Simulation summary

- pristine p(2×2)-reconstructed Ge(100) with buckled dimers, S atom (bonded to H and C, and to Ge of the surface) of intact adsorbed BuSH, θ = 0.78 nm⁻²: PBEsol ΔSCF on r2SCAN+rVV10 geometries (remark: its lab check passed, but had no case like this; less sure, as electrons probably drifted into a level that the hole pulls down) core-level S 2p3/2 binding energy (from the vacuum level of the adsorbate-free surface, calibrated to one measured line) 168.86 eV
- (0001)-oriented crystalline SiO<sub>2</sub> (α-quartz) with 9.7 geminal surface hydroxyls per nm², S atom (bonded to O of the surface; accepting an H bond from O) of adsorbed atomic S, θ = 0.70 nm⁻²: PBEsol ΔSCF on r2SCAN+rVV10 geometries (remark: its lab check passed, but had no case like this; at best metastable, as a reacted form is lower) core-level S 2p3/2 binding energy (from the vacuum level of the adsorbate-free surface, calibrated to one measured line) 168.08 eV